Within hybrid DFT (HSE06), Zn2HgO3 (Fdd2, no. 43) is found to have a volume per atom of 14 A^3/atom.
ZrSc3P4 (Pm-3m, no. 221) was studied in r²SCAN+rVV10, where its volume per atom equals 19 A^3/atom.
ZnPrAsO (P4/nmm, no. 129) was studied in DFT (r2SCAN), where its volume per atom equals 19 A^3/atom.
Al2TiO5 (Amm2) was studied in DFT (r2SCAN), where its volume per atom equals 10 A^3/atom.